## F⁻ + CH₂FCHF⁺ ion-pair channel of gas-phase CH₂FCHF₂ under electron impact, parent molecule: 1,1,2-trifluoroethane
ωB97M-V//ωB97X-D3(BJ) results
remark: not checked against measurements
Eth (thermochemical, 0 K): 10.13 eV

## Mo((CH3)3CN)(N(CH3)2) adsorbed on Si-terminated tetragonal MoSi2(112)
rev-vdW-DF2 results
shortest adsorbate-to-substrate Mo–Si bond distance: 2.52 Å
shortest Mo(adsorbate)–Mo(surface) bond length: 3.26 Å
shortest adsorbate-to-substrate N–Si bond distance: 1.77 Å
longest intra-adsorbate C-C bond length: 1.54 Å
longest intra-adsorbate Mo-N bond length: 2.26 Å
longest intra-adsorbate C-N bond length: 1.48 Å

## AlClF* → AlCl* + F* on the Al-terminated Al₃Ti(110) surface
r2SCAN+rVV10//rev-vdW-DF2 results
remark: this method puts whole depositions too far uphill
reaction energy for separately adsorbed reactants and products: 0.54 eV

## 3C-SiC (No. 216), cobalt incorporated on the silicon sublattice
DD-RSH-CAM results
remark: less sure for a partly filled d or f shell; a charge may not be stable; this method missed its lab check
E(0/1+) - E_VBM: 0.85 eV
donor ionization energy (0/1+): 1.59 eV
acceptor ionization energy (1-/0): 1.07 eV
E_CBM - E(1-/0): 1.37 eV

## low-density a-InGaZnO₄ model with ρ = 5.24 g·cm⁻³, O vacancy holding one H (charge 0; as H on metal; the missing O was bonded to 1 In, 1 Ga and 1 Zn; nearest metals Ga at 1.9 Å, Zn at 2.3 Å, In at 2.3 Å, Zn at 2.7 Å and In at 3.2 Å)
DFT-r2SCAN results
remark: not checked against measurements; a learned potential made the glass; it may ionize in a larger cell; this form is never the stable one in HSE06
rms width of the whole ESR spectrum from In, Ga and H hyperfine coupling: 701.5 mT
root-mean-square width of the entire electron spin resonance spectrum arising from indium, gallium and hydrogen hyperfine interactions (neglecting the nucleus that broadens it most): 14.8 mT
normalized participation ratio of the spin density (~170-atom cell): 0.025

## gas-phase dissociation n-C5H12 → nPr + C2H5, parent molecule: pentane
ωB97M-V//ωB97X-D3(BJ) results
remark: not checked against measurements
dissociation energy at 0 K: 3.71 eV

## Mo(N(CH3)2)4 adsorbed on Mo(321)
detailed balance with unit sticking on optB88-vdW//rev-vdW-DF2 results
remark: the same calculation in rev-vdW-DF2 missed its lab check on binding energies; some starts fell apart, so it may be short-lived
log10 of the thermal desorption rate constant k_des in s⁻¹ at 200 °C: -23.2
log10 of the thermal desorption rate constant k_des in s⁻¹ at 300 °C: -15.3
log10 of the thermal desorption rate constant k_des in s⁻¹ at 400 °C: -9.8

## antipolar orthorhombic ZrO₂ (space group Pbca) with substitutional silicon at 3.12% of cation sites and charge-uncompensated vacancies at 3.12% of O sites, stress-free, one quasi-random Zr31SiO62 cell
DFT-r2SCAN results
remark: not checked against measurements
minimum pseudocubic lattice parameter: 5.031 Å
intermediate pseudocubic lattice parameter: 5.106 Å
longest pseudocubic lattice parameter: 5.274 Å

## amorphous In-Ga-Zn oxide (In:Ga:Zn = 1:4:1), Ga atom (bonded to 4 O; 3.57 Å from the defect) at an O vacancy holding two H (charge +2; as one H on metal and a hydroxyl; the missing O was bonded to 1 In and 2 Ga; nearest metals Ga at 1.6 Å, Ga at 2.0 Å, In at 2.6 Å, Ga at 3.2 Å and Ga at 3.3 Å)
DFT-r2SCAN results
remark: such values missed their lab check; a learned potential made the glass
⁷¹Ga NMR quadrupolar coupling parameter C_Q: 14.1 MHz
ηQ: 0.72

## free pair of neutral tin and antimony atoms, lowest electronic state found, spin-unrestricted
scalar-relativistic r2SCAN results
2M_S at R = 2.4 Å: 1

## niobium vanadium silicide (Nb₄V₂Si₅) (No. 72), r2SCAN structure, axes c < a < b
LAK + Boltzmann transport with a constant mean free path results
remark: the same calculation in r2SCAN missed its lab check
apparent Hall density at T = 295 K based on the magnitude of the average RH: 4.51 ×10²² cm⁻³
Hall mobility per nanometre of carrier mean free path (T = 295 K): 0.695 cm²/Vs

## lanthanum iron phosphide (LaFe₄P₁₂) (No. 204), r2SCAN structure
PBEsol + Boltzmann transport with a constant mean free path results
remark: not checked against measurements
orbital magnetoresistance with the field perpendicular to the current (three-axis average, field × mean free path = 100 T nm): 0.95 %
orbital magnetoresistance with the field perpendicular to the current (three-axis average, field × mean free path = 1000 T nm): 34 %
longitudinal orbital MR (three-axis average, field × mean free path = 100 T nm): 0.49 %
longitudinal orbital MR (three-axis average, field × mean free path = 1000 T nm): 13 %

## aqueous cleavage of the Si-O bond of SiF3-OB(OH)3⁻ (a cluster model of borosilicate glass) by acid hydrolysis with H3O⁺, 3 further explicit waters, etchant at 1 mol/L, associative path
ωB97M-V/C-PCM//B3LYP-D4 results
remark: this method missed its lab check
relative Gibbs energy of the pre-reactive complex (25 °C, separated reactants as zero): -22.4 kJ mol⁻¹
relative Gibbs energy of TS1 (Si-O formation, 25 °C, separated reactants taken as zero): -3.5 kJ mol⁻¹
Gibbs energy change from the separated reactants to the first intermediate (adduct) at 25 °C: -11.4 kJ mol⁻¹
Gibbs free energy of the second transition state (H transfer) relative to the separated reactants at 25 °C: 9.2 kJ mol⁻¹
Gibbs energy ΔG of the 2nd intermediate (addition complex) relative to the infinitely separated reactants at 25 °C: -0.6 kJ mol⁻¹
relative Gibbs energy of the third transition state (hydrogen transfer, 25 °C, separated reactants = 0): 4.2 kJ mol⁻¹

## cyclo[CH(O)CH₂CH₂CHCHCH₂CH₂CH]* → cyclo[CCH₂CH₂CHCH(O)CH₂CH₂CH]* + H* on Ir(211)
r2SCAN+rVV10//rev-vdW-DF2 results
remark: not checked against measurements
reaction energy for separately adsorbed reactants and products: -0.81 eV

## reaction Ti(N(CH3)2)2NCl* → Ti(N(CH3)2)2N* + Cl* on N/Ti-terminated TiN(100)
RPBE//rev-vdW-DF2 results
remark: this method puts whole depositions too far uphill
reaction energy for separately adsorbed reactants and products: 0.18 eV

## amorphous Si₃N₄ with 4.3×10¹⁴ cm⁻² NH₂ and 4.3×10¹⁴ cm⁻² NH, ethanethiol adsorbed, 1.16 nm² cell
r2SCAN+rVV10 results
remark: one patch of a glass that a learned potential made; the slab has a lower form
adsorption-induced dipole moment per cell, positive if its positive end points away from the surface: -0.14 e Å
zero-point energy correction to the adsorption energy: 0.04 eV
harmonic entropy change of adsorption, ΔS_ads(250 °C, 1 bar): -158 J/(mol K)

## gaseous Mo2Cl10 in the saturated vapor over solid Mo2Cl10, molecular crystal, space group C2/m, 3 formula units per primitive cell
PBE0-D4//rev-vdW-DF2 results
remark: the same calculation in rev-vdW-DF2 missed its lab check on differences between like compounds; melting and decomposition are ignored; the crystal's vibrations may need more k-points; the crystal's electronic state is unsure
gas-phase mole fraction at the 1 Torr saturation temperature: 2.7e-05

## gaseous MoCp(NH2), name: amido(cyclopentadienyl)molybdenum
ωB97M-V//ωB97X-D3(BJ) results
remark: not checked against measurements
IP_vert: 6.20 eV
adiabatic ionization energy: 6.00 eV
EA (vertical): 0.25 eV
EA (adiabatic): 0.37 eV
anion vertical electron detachment energy (VEDE): 0.38 eV

## polar orthorhombic (Pca21) Hf₀.₅Zr₀.₅O₂ with Gd on 6.25% of the cation sites and compensating vacancies on 1.56% of the O sites, (111) film at +1% biaxial strain, one quasi-random Hf15Zr15Gd2O63 cell
DFT-r2SCAN results
remark: not checked against measurements
mean static relative permittivity at constant strain: 25.2
κ along the surface normal of the film (static, fixed strain): 24.2
average high-frequency dielectric constant ε∞: 4.81
static dielectric tensor component ε11 at fixed strain, with 1 along the long axis a: 21.2
static dielectric constant along b at fixed strain: 26.8
clamped static relative permittivity along the polar axis c: 27.8

## beta-Ga₂O₃ (No. 12), copper in an interstitial position, charge +1, no free-carrier scattering, 1e20 defects/cm³
HSE06 (partly with r2SCAN force constants) + T-matrix and Boltzmann transport results
remark: the same calculation in r2SCAN missed its lab check on dopants that give free carriers; the defect's scattering is probably a little low
mean phonon-defect scattering rate τ⁻¹ at a frequency of 1.5 THz: 2.7 ns⁻¹
mean phonon-defect scattering rate τ⁻¹ at a frequency of 2 THz: 51 ns⁻¹
mean phonon-defect scattering rate τ⁻¹ at a frequency of 3 THz: 72 ns⁻¹
mean phonon-defect scattering rate τ⁻¹ at a frequency of 4 THz: 80 ns⁻¹
mean phonon-defect scattering rate τ⁻¹ at a frequency of 6 THz: 85 ns⁻¹

## the reaction SiH3OH* → SiH3* + OH* on Ru/Si-terminated CsCl-type RuSi(110)
harmonic transition-state theory on RPBE//rev-vdW-DF2 results
remark: it probably has a faster way to split
log10(kf/s⁻¹) at 200 °C: 1.4
log10(kf/s⁻¹) at 300 °C: 3.3
log10(kf/s⁻¹) at 400 °C: 4.7
common logarithm of the rate constant of the back reaction in s⁻¹ per site, at 300 °C and unit coverages: 8.4
base-10 logarithm of the reactive sticking coefficient at 300 °C: -4.7

## adsorbed HF on hydroxylated anatase-TiO₂(001), 4.7 terminal OH/nm², coverage 0.78 per nm², reacted: split into F (on Ti) and H (on O), 1 F-H bond opened
RPBE-D3//r2SCAN+rVV10 results
remark: not checked against measurements; the real surface's reconstruction is left out; other products may be lower
energy change on reactive adsorption of the gas-phase molecule (negative if exothermic): -0.76 eV

## Ti-doped m-ZrO₂ (P21/c), 12.5 cat% Ti, clamped to the polar phase's (111) plane at +2% biaxial strain, in its own lowest orientation, one quasi-random Zr28Ti4O64 cell
DFT-r2SCAN results
remark: not checked against measurements
minimum pseudocubic lattice parameter: 4.951 Å
intermediate pseudocubic lattice parameter: 5.147 Å
longest pseudocubic lattice parameter: 5.310 Å

## tantalum nitride (TaN) (No. 187), interstitial nickel diffusion
HSE06 on r2SCAN geometries results
remark: not checked against measurements; a hybrid on so coarse a k-mesh is unreliable in a metal
migration barrier within the (001) plane: 4.43 eV

## H₃O⁺-mediated Si–O bond hydrolysis in Si(OH)₃–OSi(OH)₃ (SiO₂ cluster model) in aqueous solution, 2 further explicit waters, etchant at 1 mol/L, associative path
PBE0-D3(BJ)/SMD//B3LYP-D4 results
remark: this method missed its lab check; in ωB97M-V/SMD it lies below a neighboring minimum, so is no barrier from that side; probably too high, as the hydronium must stay beside the bond
first transition-state free energy with respect to infinitely separated reactants (silicon–oxygen bond formation and hydrogen transfer, 25 °C): 77.7 kJ mol⁻¹

## SiI3N(CH3)2 adsorbed on Si-terminated TaSi2(10-12)
rev-vdW-DF2 results
ΔZPE_ads: 0.02 eV
net atoms-in-molecules (AIM) charge of the adsorbate: 0.01 e
Δφ on adsorption at 1.53 nm² per adsorbate: -0.67 eV
maximum harmonic vibrational wavenumber of the adsorbate: 3026 cm-1

## β-MoB (No. 63), (101) top surface, current in that plane and perpendicular to [10-1], single crystal with fully diffuse surfaces
r2SCAN + a Boltzmann size-effect model results
remark: not checked against measurements; its bulk resistivity comes from a calculation that missed its lab check
295 K resistivity of a square nanowire, 5 nm × 5 nm cross-section: 29.4 micro-ohm cm
295 K resistivity of a square nanowire, 10 nm × 10 nm cross-section: 20.6 micro-ohm cm
295 K resistivity of a square nanowire, 20 nm × 20 nm cross-section: 16.3 micro-ohm cm

## amorphous HfO₂ film surface with an areal OH density of 6.7/nm², reaction C3H9OSi* + H2O → C3H10OSi + OH* at a full inhibitor layer of chlorotrimethylsilane (bound by SiMe3Cl + H* → SiC3H9* + HCl; 2.5 per nm²), 1.19 nm² cell, gas at 10 Pa
transition-state theory on r2SCAN+rVV10 results
remark: this method missed its lab check on layers' densities and losses; one patch of a glass that a learned potential made
Arrhenius activation energy referenced to the adsorbed state at 250 °C: 0.97 eV
log10 of the attempt frequency for reaction from the adsorbed state in s⁻¹ at 250 °C: 12.4
log10 of the forward rate constant from the adsorbed state (s⁻¹) at 250 °C: 3.0
log10 of the reverse rate constant in s⁻¹ at 250 °C: 9.5
activation energy from the local Arrhenius slope for gaseous product desorption at 250 °C: 0.55 eV
log10 of the frequency factor for desorption of the gaseous product in s⁻¹ at 250 °C: 17.2

## oxygen-vacancy–hydrogen complex near the interface of an amorphous HfO₂ film on amorphous InGa₃Zn₂O₈, 2.0 Å into the amorphous HfO2 from interface 1
DFT-HSE06 results
remark: one site in one model; includes a wider rearrangement of the stack; a lower structure may be missing; the passivant doesn't stay bonded at the defect; not checked against measurements
binding energy (positive if bound) relative to interstitial H 3.8 Å into the amorphous HfO₂, Fermi level at the VBM of amorphous InGa₃Zn₂O₈: 0.51 eV
binding energy (positive if bound) relative to interstitial H 3.8 Å into the amorphous HfO₂, Fermi level at the CBM of amorphous InGa₃Zn₂O₈: 0.51 eV

## RuAl (Pm-3m), Cu on Ru's site
DFT-PBEsol results
remark: not checked against measurements
E_f − E_f,min for Cu sites, Ru-rich limit bounded by zero native defect formation energy: 0.13 eV
E_f − E_f,min for Cu sites, Al-rich limit bounded by zero native defect formation energy: 0.00 eV
formation energy relative to the most stable Cu site, at the midpoint of the chemical potential range: 0.00 eV

## S-site Mo in free-standing 2H-MoS₂ single layer
rev-vdW-DF2 results
remark: such values missed their lab check
E(0/1+) - E_VBM: 0.45 eV
donor ionization energy (0/1+): 1.28 eV
absolute (+1/0) transition level (vacuum level = 0): -5.71 eV
acceptor ionization energy (1-/0): 1.52 eV
E_CBM - E(1-/0): 0.21 eV
absolute (0/-1) transition level (vacuum level = 0): -4.64 eV

## clean (0001) surface of ruthenium, reaction Hf(OiPr)4 → C12H27HfO4* + H* (by C-H scission; Hf(OiPr)4 = tetraisopropoxohafnium) at a full inhibitor layer of aniline (bound by aniline → C6H6N* + ½ H2; 1.9 per nm²), 1.57 nm² cell, gas at 10 Pa
transition-state theory on r2SCAN+rVV10 results
remark: not checked against measurements; an unconfirmed saddle; with estimated vibrations
Arrhenius activation energy referenced to the adsorbed state at 250 °C: 0.95 eV
log10 of the attempt frequency for reaction from the adsorbed state in s⁻¹ at 250 °C: 13.1
log10 of the forward rate constant from the adsorbed state (s⁻¹) at 250 °C: 3.9
log10 of the reverse rate constant in s⁻¹ at 250 °C: 8.2
log10 of the fraction of impinging molecules that react at 250 °C: 0.0